Computed values

## Mo5CrN6 (space group C2/m), -3% biaxial strain in the (001) plane
PBEsol results
density of states within about 0.4 eV of the Fermi level: 0.546 states/eV per atom
energy relative to the unstrained cell: 41.69 meV/atom
mean in-plane stress, positive in tension: -23.84 GPa